Calculated properties

Task: estimate the HSE result for Ni_Hf in monoclinic HfO2 (net magnetization 2 μB (q = 0), 1 μB (q = -1)) (remark: the spin is unsure; the host also self-traps holes; from an extrapolated curve; such barriers missed their lab check, and real ones can be far lower).
Answer: hole capture barrier Eb (classical, CCD, initial charge state q = -1) 0.01 eV and Eb (Marcus), hole capture, q = -1 0.01 eV

Q: What does r²SCAN give for B on Ga's site next to a vacancy of Ga in wurtzite GaN (P63mc) (net spin 2 μB at charge +1 and 3 μB at charge 0) (remark: the same atoms are lower as another defect; may be a broken-symmetry spin state; the spin is unsure; such barriers missed their lab check, and real ones can be far lower)?
A: The hole capture barrier Eb (classical, CCD, initial charge state q = 0) is 0.03 eV and the Eb (Marcus), hole capture, q = 0 is 0.03 eV.

Task: estimate the DD-r2SCAN result for vanadium at the Si position in β-Si3N4 (P6_3/m) (net magnetization 0 μB (q = +1), 1 μB (q = 0)) (remark: such barriers missed their lab check, and real ones can be far lower).
Answer: hole capture barrier Eb (classical, CCD, initial charge state q = 0) 0.18 eV and Eb (Marcus), hole capture, q = 0 0.15 eV

Q: What does HISS give for S_Si in 4H-SiC (k configuration on the Si sublattice, M(q = +2) = 0 μ_B, M(q = +1) = 1 μ_B) (remark: the same atoms are lower as another defect; such barriers missed their lab check, and real ones can be far lower)?
A: The hole capture barrier Eb (classical, CCD, initial charge state q = +1) is 0.26 eV.

Task: estimate the HISS result for H_i in alpha-Al2O3 (net magnetization 1 μB (q = 0), 0 μB (q = -1)) (remark: one charge is never the lowest (negative U); such barriers missed their lab check, and real ones can be far lower).
Answer: classical barrier for electron capture at charge state 0 (configuration-coordinate diagram) 0.19 eV, electron capture barrier from Marcus theory (initial charge state 0) 0.13 eV and Eb (Marcus), hole capture, q = -1 0.77 eV

Task: estimate the r²SCAN result for V_In in cubic In2O3 (6-coordinate In site, mean In–O bond length 2.19 Å, spin-only moments 1 μB (charge 0) and 0 μB (charge -1)) (remark: one charge is never the lowest (negative U); a lower electronic state was found; the host also self-traps holes; from an extrapolated curve; such barriers missed their lab check, and real ones can be far lower).
Answer: hole capture barrier Eb (classical, CCD, initial charge state q = -1) 0.08 eV

Task: estimate the r²SCAN result for Cu_Hf in HfZrO4 (Pc) (net magnetization 2 μB (q = -1), 1 μB (q = -2)) (remark: the host also self-traps holes; from an extrapolated curve; such barriers missed their lab check, and real ones can be far lower).
Answer: hole capture barrier Eb (classical, CCD, initial charge state q = -2) 0.07 eV

Task: estimate the r²SCAN result for H_i in diamond cubic Si (Fd-3m) (net magnetization 0 μB (q = +1), 1 μB (q = 0)) (remark: one charge is never the lowest (negative U); from an extrapolated curve; such barriers missed their lab check, and real ones can be far lower).
Answer: classical barrier for electron capture at charge state +1 (configuration-coordinate diagram) 0.20 eV

Q: What does HISS give for Li_Ga in beta-Ga2O3 (C2/m) (4-coordinate Ga site, mean Ga–O bond length 1.84 Å, spin-only moments 2 μB (charge 0) and 1 μB (charge -1)) (remark: from an extrapolated curve; such barriers missed their lab check, and real ones can be far lower)?
A: The classical barrier for electron capture at charge state 0 (configuration-coordinate diagram) is 0.60 eV.

Task: estimate the HSE result for vanadium at the Ga position in InGaZnO4 (P2/m) (cation-ordered structure, total magnetic moment 1 μB for q = +1 and 2 μB for q = 0) (remark: the carrier changes its orbital on the way; such barriers missed their lab check, and real ones can be far lower).
Answer: classical barrier for electron capture at charge state +1 (configuration-coordinate diagram) 0.13 eV, electron capture barrier from Marcus theory (initial charge state +1) 0.11 eV and Eb (Marcus), hole capture, q = 0 0.33 eV

Q: What does DD-r2SCAN give for Mo_Ge in diamond-cubic Ge (Fd-3m) (net magnetization 2 μB (q = 0), 1 μB (q = -1)) (remark: the spin is unsure; one charge would lose its carrier to a band; such barriers missed their lab check, and real ones can be far lower)?
A: The classical barrier for electron capture at charge state 0 (configuration-coordinate diagram) is 0.02 eV, the electron capture barrier from Marcus theory (initial charge state 0) is 0.02 eV, the hole capture barrier Eb (classical, CCD, initial charge state q = -1) is 1.97 eV and the Eb (Marcus), hole capture, q = -1 is 1.56 eV.

Q: What does r²SCAN give for Pd_Si in zinc-blende SiGe (F-43m) (atomically ordered alloy, net magnetization 0 μB/cell (q = 0), 1 μB/cell (q = -1)) (remark: the same atoms are lower as another defect; the spin is unsure; the carrier changes its orbital on the way; from an extrapolated curve; such barriers missed their lab check, and real ones can be far lower)?
A: The hole capture barrier Eb (classical, CCD, initial charge state q = -1) is 0.76 eV.